At the r2SCAN+rVV10 level, a Ta dopant on an Al site (TaAl) in ordered Ga0.5Al0.5Sb (P-4m2) (atomically ordered alloy) shows a nearest-neighbour Ta–Sb distance, charge state +1 of 2.71 Å, an off-centre displacement of the Ta atom at charge +1 of 0.04 Å, a nearest-neighbour Ta–Sb distance, charge state 0 of 2.73 Å and an off-centre displacement of the Ta atom at charge 0 of 0.03 Å.